r2SCAN meta-GGA run on Zr9W4Ni in P63/mmc finished: resistivity times mean free path along worst axis = 28.5 ×10⁻¹⁶ Ω m²